First-principles data

## amorphous 1:4:1 indium-gallium-zinc oxide, O atom (of a hydroxyl; neighbours Ga at 1.93 Å (which has 4 O), Ga at 1.98 Å (5 O); H at 1.003 Å; 1.0 Å from the defect) at interstitial H (charge +1; as a hydroxyl; nearest metals Ga at 2.3 Å, Ga at 2.4 Å, Ga at 2.7 Å, Ga at 3.0 Å and Ga at 3.0 Å), 1 eV broadening, energy scale calibrated to ZnO's measured peak
LAK with a full core hole on r2SCAN geometries results
remark: such values missed their lab check; a learned potential made the glass
X-ray absorption onset E_onset at the O K edge (0.25 Mb criterion): 533.97 eV
O K-edge absorption centroid position in the 528–548 eV window: 539.60 eV
oxygen K-edge absorption peak energy (1st of 3 peaks): 535.4 eV
O K-edge photoabsorption peak location (no. 2 of 3): 538.8 eV
O K-edge photoabsorption peak location (no. 3 of 3): 540.5 eV

## Zn in place of one Ru atom 4.4 Å below the Ru(10-11) surface
BEEF-vdW on rescaled rev-vdW-DF2 geometries results
remark: the same calculation in rev-vdW-DF2 missed its lab check on pure metals
formation energy of substitutional Zn on the Ru site (referenced to the elemental solids): 0.43 eV

## protonolysis reaction Ta(OH)3Br2(g) + H2O(g) → Ta(OH)4Br(g) + HBr(g)
transition-state theory with Eckart tunneling on ωB97M-V//ωB97X-D3(BJ) results
remark: this method missed its lab check on rates; overstated, as the saddle lies below the reactants
log10 rate constant (cm3 molecule-1 s-1, 100 °C, high-P limit): -12.7
log10 rate constant (cm3 molecule-1 s-1, 200 °C, high-P limit): -13.0
log10 rate constant (cm3 molecule-1 s-1, 300 °C, high-P limit): -13.2
log10 rate constant (cm3 molecule-1 s-1, 400 °C, high-P limit): -13.3

## the reaction Al(CH3)2Cl* → Al(CH3)2* + Cl* on Al-terminated θ-CuAl2(001) precovered with 2.2 Me-amd per nm², 1.83 nm² cell, Me-amd: N,N'-dimethylacetamidinate
RPBE//rev-vdW-DF2 results
remark: the layer has a lower arrangement that the search missed; counts from the reactant's rearranged layer; the top may be too high, as its layer is in a higher form than the reactant's; the clean surface's cell may differ in width
ΔΔE_TS (covered − clean, each vs. gas phase): 0.68 eV